Within HSE06 with spin–orbit coupling, p-type transport in gallium phosphide is found to have a Seebeck coefficient at 600 K (doping 1e+18 per cm³) of 616 μV/K, a Seebeck coefficient at 600 K (doping 1e+19 per cm³) of 419 μV/K, a Seebeck coefficient at 600 K (doping 1e+20 per cm³) of 231 μV/K and a Seebeck coefficient at 600 K (doping 1e+21 per cm³) of 80 μV/K.
Within r2SCAN with spin–orbit coupling, p-type transport in vlodavetsite (Ca2Al(SO4)2ClF2·4H2O) (remark: The holes are so heavy that they may hop rather than move in bands, which the calculation assumes) is found to have a Seebeck coefficient at 600 K (doping 1e+18 per cm³) of 807 μV/K, a Seebeck coefficient at 600 K (doping 1e+19 per cm³) of 608 μV/K, a Seebeck coefficient at 600 K (doping 1e+20 per cm³) of 410 μV/K and a Seebeck coefficient at 600 K (doping 1e+21 per cm³) of 210 μV/K.